| crystal | space group | case | method | calculated electronic band gap [eV] | measured |
|---|---|---|---|---|---|
| triclinic Al5 Ga3 O16 Zn4 | P1, no. 1 | - | HSE06 | 4.11 | - |
| monoclinic Al1 I5 Nb1 Se2 | C2/m, no. 12 | - | rev-vdW-DF2 | 0.95 | - |
| Hf3Sn2C2 | P-3m1 | - | r2SCAN | 0.00 | - |
| corundum-type cobalt sesquioxide | - | - | r2SCAN | 1.27 | Co2O3 (phase not stated): band gap = 1.8 eV (approximate value) |
| orthorhombic Bi1 Lu1 O4 | Pbcm, no. 57 | - | HSE06+D3 | 2.41 | - |
| triclinic barium bismuth titanate | P1, no. 1 | - | HSE06 | 3.83 | BaBi4Ti4O15 (orthorhombic Aurivillius, Cmc21): optical gap = 3.2 eV (direct, UV-vis absorption) |
| Mg3ZnTe4 | Pmn21 | - | HSE06 | 3.04 | - |
| orthorhombic silicon disulfide | - | - | r2SCAN+rVV10 | 3.09 | - |
| monoclinic Os3 S4 Sb2 | P21/c, no. 14 | - | r2SCAN+rVV10 | 0.34 | - |
| monoclinic Al3 In1 Se8 Zn2 | C2, no. 5 | start: r²SCAN | GW (G0W0 from r2SCAN) | 3.20 | - |
| K2Ca6As | P-3m1 | - | HSE06 | 0.00 | - |
| LiCa3Cu12O16 | Fm-3 | - | HSE06 | 0.00 | - |
| orthorhombic Mo1 S3 Se1 W1 | Pnma, no. 62 | - | HSE06 | 1.69 | - |
| Fe5Ir4Al | Cmmm | - | r2SCAN | 0.00 | - |
| monoclinic Al2 F6 K1 O6 Rb1 Ta2 | Cm, no. 8 | - | HSE06 | 6.49 | - |
| monoclinic C2 Gd1 K1 O6 | C2/c, no. 15 | - | HSE06 | 5.70 | - |
| Zn2Si5O12 | C2 | - | r2SCAN+rVV10 | 4.85 | - |
| monoclinic Al2 Mg1 N4 Si1 | Pc, no. 7 | - | HSE06 | 5.45 | - |
| M'-lutetium tantalate | P2/c, no. 13 | - | HSE06 | 5.78 | - |
| hexagonal magnesium telluride | P63/mmc, no. 194 | - | HSE06 | 1.56 | MgTe (phase not stated): band gap = 3.5 eV (approximate value) |
| monoclinic Be8 Ga1 Mg7 S16 | P2, no. 3 | - | r2SCANh | 1.75 | - |
| triclinic K2LiV5O14·5H2O | P-1, no. 2 | - | GW (G0W0 from r2SCAN) | 4.29 | - |
| 15R-SiC | R3m | - | evGW0 | 3.27 | band gap = 3.0 eV (15R, indirect) |
| trigonal Ir1 N1 Na2 | P3121, no. 152 | - | r2SCANh | 1.76 | - |